Computed values

tetragonal KPt4Si3 [P4/mmm] by r2SCAN => density 11.04 g/cc, cohesive energy 5.33 eV per atom, DOS at the Fermi level 0.49 per eV per atom
LaPtIn [Pnma] by r2SCAN => density 10.38 g/cc, decomposition energy (negative if stable) 17 meV/atom, cohesive energy 5.09 eV per atom, DOS at the Fermi level 0.50 per eV per atom
hexagonal Sc6RhTe2 [P-62m] by r2SCAN => density 5.25 g/cc, decomposition energy (negative if stable) -6 meV/atom, cohesive energy 4.66 eV per atom, DOS at the Fermi level 0.91 per eV per atom
rhombohedral ScAsO3 [R3c] by r2SCAN+D4 => density 4.52 g/cc, decomposition energy (negative if stable) 242 meV/atom
perovskite lutetium nickelate [Pnma] by r2SCAN+rVV10 => density 9.26 g/cc, decomposition energy (negative if stable) -41 meV/atom, cohesive energy 6.18 eV per atom
rhombohedral Ra2AuP [R-3m] by r2SCAN => density 7.11 g/cc, decomposition energy (negative if stable) 31 meV/atom, cohesive energy 3.36 eV per atom
orthorhombic ScNiGe2 [Cmcm] by r2SCAN => density 6.39 g/cc, decomposition energy (negative if stable) 70 meV/atom, cohesive energy 4.68 eV per atom, DOS at the Fermi level 0.38 per eV per atom
rhombohedral KTeO3 [R3] by r2SCAN+rVV10 => density 4.43 g/cc, cohesive energy 3.80 eV per atom
monoclinic Sr9FeO10 [C2/m] by r2SCAN+U => density 4.93 g/cc
hexagonal LiCaYF6 [P-6] by r2SCAN => density 3.98 g/cc, cohesive energy 5.54 eV per atom
rhombohedral manganese dioxide [R-3m] by r2SCAN+rVV10 => density 4.64 g/cc, decomposition energy (negative if stable) 89 meV/atom, cohesive energy 5.04 eV per atom [experiment: MnO2 (phase not stated): cohesive energy 1299.1 kJ/mol, or 4.4881 eV per atom (298 K); MnO2 (rutile, P42/mnm): density 5.026 g/cm³]
half-Heusler MgAuSn by r2SCAN => density 8.46 g/cc, decomposition energy (negative if stable) -66 meV/atom, cohesive energy 3.27 eV per atom, DOS at the Fermi level 0.33 per eV per atom
Co3Ni [P63/mmc] by PBEsol => density 9.43 g/cc, DOS at the Fermi level 0.62 per eV per atom
cubic CsAgH2 [Fd-3m] by r2SCAN => density 5.14 g/cc, decomposition energy (negative if stable) 2 meV/atom, cohesive energy 2.19 eV per atom
Y2CF2 [P-3m1] by r2SCAN => density 5.15 g/cc, decomposition energy (negative if stable) -106 meV/atom, cohesive energy 6.23 eV per atom
tetragonal SrHgBr4 [I4_1/a] by r2SCAN+rVV10 => density 5.28 g/cc, decomposition energy (negative if stable) 22 meV/atom, cohesive energy 2.90 eV per atom